Q: What does SOGGA11 give for MgZrSe₂ (No. 194)?
A: The enthalpy of formation is -1.40 eV per atom.

Task: estimate the PET-OMat-S (machine-learned potential) result for MnLi₂SiTe₄ (No. 121).
Answer: enthalpy of formation -0.44 eV per atom

Task: estimate the SG4 result for SrIr3Ga2 (P6/mmm).
Answer: enthalpy of formation -0.43 eV per atom

Q: What does r2SCAN+rVV10 give for PtCo₂NiGe₄ (No. 6)?
A: The enthalpy of formation is -0.26 eV per atom.